## HfV5C3N3 (P3m1)
AM05 results
remark: doubtful: it includes the strain energy of another functional's geometry
ΔE_f: -0.87 eV atom⁻¹

## SnPb3S3Se (Cm)
AM05 results
ΔE_f: -0.48 eV atom⁻¹